Simulation summary

tetragonal Cd4MnSeS4 in I-4 was studied in r2SCAN+rVV10 shifted to the HSE06 gap, where its refractive index at long wavelengths equals 2.32, its electronic permittivity equals 5.39, its refractive index at 589 nm equals 2.52, its birefringence at long wavelengths equals 0.002, its birefringence at 589 nm equals 0.010 and its onset of direct absorption at 1 per μm equals 2.25 eV.
Within r2SCAN shifted to the HSE06 gap + spin-orbit coupling, tetragonal BaPb2BrF5 in P4/nmm is found to have a refractive index at long wavelengths of 1.92, an electronic permittivity of 3.67, a refractive index at 589 nm of 1.97, a birefringence at long wavelengths of 0.044, a birefringence at 589 nm of 0.057 and a Abbe number of 22.
Within r2SCAN shifted to the HSE06 gap, orthorhombic Ho3ReO7 in C2221 is found to have a refractive index at long wavelengths of 2.11, an electronic permittivity of 4.46, a refractive index at 589 nm of 2.24, a birefringence at long wavelengths of 0.053, a birefringence at 589 nm of 0.139 and an onset of direct absorption at 1 per μm of 2.03 eV.
Within r2SCAN shifted to the HSE06 gap, orthorhombic MgGaRhO4 in Imma is found to have a refractive index at long wavelengths of 2.10, an electronic permittivity of 4.43, a refractive index at 589 nm of 2.17, a birefringence at long wavelengths of 0.031, a birefringence at 589 nm of 0.041 and an onset of direct absorption at 1 per μm of 3.45 eV.